With Meep, on r2SCAN+rVV10 with the gap of HSE06, we obtain for monoclinic CoSiSe [#14] a wire grid's extinction ratio at 365 nm of 49.3 dB and a wire grid's transmittance at 365 nm of 53 %.

With Meep, on r2SCAN+rVV10, we obtain for trigonal AgRh2Ir3Sb4Te2Se6 [#147] (gap: HSE06, wavelength: 365, period: 100, width: 30, height: 150) a wire grid's extinction ratio at 365 nm of 43.7 dB and a wire grid's transmittance at 365 nm of 61 %.

With Meep, on r2SCAN, we obtain for cubic Sc4MgRu3 [#229] a wire grid's extinction ratio at 365 nm of 35.8 dB and a wire grid's transmittance at 365 nm of 65 %.

With an index that was given by hand, we obtain for tetragonal Hf2Pt2InAs [#122] (gap: HSE06, wavelength: 365, period: 100, width: 30, height: 150) (remark: a lower bound, with an index that was given by hand) a wire grid's extinction ratio at 365 nm of 67.6 dB.

Calculations on TiOsIrAl [F-43m] with Meep, on r2SCAN with the gap of HSE06 yield a wire grid's extinction ratio at 365 nm of 52.2 dB and a wire grid's transmittance at 365 nm of 52 %.

With Meep, on r2SCAN+rVV10, we obtain for TiSiSe [P4/nmm] a wire grid's extinction ratio at 365 nm of 37.7 dB and a wire grid's transmittance at 365 nm of 63 %.